{"formula": "InCrO3", "sg": "Pnma", "case": "(001) surface, 7.7 Å film", "xc": "HSE", "remark": "not the ground state", "surface formation energy [J m⁻²]": 1.61}
{"formula": "Cd5OS4", "sg": "I-4m2", "case": "(100) surface, 6.1 Å film", "xc": "LDA", "remark": "doubtful: it includes the strain energy of another functional's geometry", "surface formation energy [J m⁻²]": 0.60}